Simulation summary

r2SCAN+rVV10 on r2SCAN geometries run on cubic Cu (#225), cleavage along a (100) plane doped with Te at Cu sites, Te coverage 3.92 atoms nm⁻² or 1 per 4 primitive 1×1 cells, no net cell charge, cleavage through a 1.79 Å interlayer gap (remark: the same calculation in r2SCAN missed its lab check) finished: relaxed ΔW_sep per Te atom (bulk-to-surface E_seg, negative if embrittling) = -2.75 eV, relative change in relaxed work of separation with respect to the pure crystal = -42.3 %